Computed values

Au4In4SnSb3 (Amm2)
functional: optB88-vdW
remark: doubtful: it includes the strain energy of another functional's geometry
mixing energy relative to AuInSn and AuInSb in the Amm2 structure: -1.014 meV atom⁻¹